First-principles data

At the DFT (PBEsol) level, lead at the aluminum position (Pb_Al) in Al₄RhIr₃ [I4/mmm, No. 139] (1 of 16 replaced) shows a near-Fermi-level density of states (DOS, window half-width ≈ 0.4 eV) of 0.257 states/eV per atom.
At the hybrid DFT (HSE06) level, zirconium at the hafnium position (Zr_Hf) in V₂Nb₃HfN₆ [P3m1, No. 156] (1 of 4 replaced) shows a near-Fermi-level density of states (DOS, window half-width ≈ 0.4 eV) of 0.200 states/eV per atom.
At the DFT (r2SCAN) level, cobalt at the nickel position (Co_Ni) in Ni₂Pd₂GeSi [P4mm, No. 99] (1 of 8 replaced) shows a near-Fermi-level density of states (DOS, window half-width ≈ 0.4 eV) of 0.188 states/eV per atom.
According to mBEEF, Al₁₂W₂NbTi [Pmmm, No. 47] has a near-Fermi-level density of states (DOS, window half-width ≈ 0.4 eV) of 0.344 states/eV per atom.
According to HISS, tin at the zinc position (Sn_Zn) in ZnCu₆Pt [P4/mmm, No. 123] (1 of 4 replaced) has a near-Fermi-level density of states (DOS, window half-width ≈ 0.4 eV) of 0.209 states/eV per atom.
According to TM, zinc at the magnesium position (Zn_Mg) in AgMgSr₂ [P4/mmm, No. 123] (1 of 8 replaced) has a near-Fermi-level density of states (DOS, window half-width ≈ 0.4 eV) of 0.827 states/eV per atom.
At the DFT (r2SCAN) level, S substituting for Se in Ti3Se [P1] (1 in 8) shows a near-Fermi-level density of states (DOS, window half-width ≈ 0.4 eV) of 0.779 states/eV per atom.
At the hybrid DFT (HSE06) level, a neutral platinum antisite on the rhodium site (Pt_Rh) (4-fold site) in Sn₄PtRh₃Ca₂ [P4̄m2, No. 115] (supercell of 30 atoms) shows a near-Fermi-level density of states (DOS, window half-width ≈ 0.4 eV) of 0.464 states/eV per atom.
According to DFT (PBEsol), Ru₇B₃ [P6₃mc, No. 186] has a near-Fermi-level density of states (DOS, window half-width ≈ 0.4 eV) of 0.855 states/eV per atom.
According to r2SCAN+SOC, gallium at the silicon position (Ga_Si) in Ni₄HfSi₂ [P4₂/mnm, No. 136] (1 of 8 replaced) has a near-Fermi-level density of states (DOS, window half-width ≈ 0.4 eV) of 0.724 states/eV per atom.
At the HSE06+D3(BJ) level, arsenic at the tantalum position (As_Ta) (14-fold site) in Ta₂Se [P4/nmm, No. 129] (1 of 16 replaced) shows a near-Fermi-level density of states (DOS, window half-width ≈ 0.4 eV) of 0.405 states/eV per atom.
According to TM, W₃V₈Hf [P3m1, No. 156] has a near-Fermi-level density of states (DOS, window half-width ≈ 0.4 eV) of 0.704 states/eV per atom.
According to TM, Ag₈Ta [I4/mmm, No. 139] has a near-Fermi-level density of states (DOS, window half-width ≈ 0.4 eV) of 0.633 states/eV per atom.
At the hybrid DFT (HSE06) level, Ag₆MgCa [Pmm2, No. 25] shows a near-Fermi-level density of states (DOS, window half-width ≈ 0.4 eV) of 0.258 states/eV per atom.
According to AM05, Mg substituting for Si (site 2 of 7) in Si7C [Pm] (1 in 28) has a near-Fermi-level density of states (DOS, window half-width ≈ 0.4 eV) of 0.141 states/eV per atom.
According to r2SCAN+D3(BJ)-ATM, Zn₂Au₅ [C2/c, No. 15] has a near-Fermi-level density of states (DOS, window half-width ≈ 0.4 eV) of 0.249 states/eV per atom.
At the r2SCAN-L level, a neutral C interstitial in BaMo6Te8 [R-3] (30-atom cell) (remark: doubtful: the average over energy may be far from the value at the Fermi level itself, and can even change the other way) shows a near-Fermi-level density of states (DOS, window half-width ≈ 0.4 eV) of 0.299 states/eV per atom.
At the DFT (r2SCAN) level, F substituting for O in Ba2RuFeO6 [Fm-3m] (1 in 24) (remark: not the ground state; doubtful) shows a near-Fermi-level density of states (DOS, window half-width ≈ 0.4 eV) of 0.165 states/eV per atom, an electron spin polarization in an energy window around EF of -33.11 % and a maximum site-projected spin moment of 3.939 μ_B.
At the WC level, Nb7C3N4 [P-6m2] shows a near-Fermi-level density of states (DOS, window half-width ≈ 0.4 eV) of 0.465 states/eV per atom.
According to HSEsol, the neutral gallium vacancy (V_Ga) (site 1 of 4) in Ga₄N₃As [Pmn2₁, No. 31] (supercell of 32 atoms) has a near-Fermi-level density of states (DOS, window half-width ≈ 0.4 eV) of 0.186 states/eV per atom.
According to DFT (r2SCAN), PtRh₂Ir [P4/mmm, No. 123] has a near-Fermi-level density of states (DOS, window half-width ≈ 0.4 eV) of 1.159 states/eV per atom.
According to GAM, Sr3Nb2O7 [I4/mmm] has a near-Fermi-level density of states (DOS, window half-width ≈ 0.4 eV) of 0.256 states/eV per atom.
At the DFT (r2SCAN) level, zirconium at the hafnium position (Zr_Hf) in SnRhIrHf [I4̄m2, No. 119] (1 of 8 replaced) (remark: doubtful) shows a near-Fermi-level density of states (DOS, window half-width ≈ 0.4 eV) of 0.376 states/eV per atom.
According to hybrid DFT (HSE06), silver at the platinum position (Ag_Pt) (next to 12 Pt) in Pt₇Mg [Fm3̄m, No. 225] (1 of 28 replaced) has a near-Fermi-level density of states (DOS, window half-width ≈ 0.4 eV) of 0.792 states/eV per atom.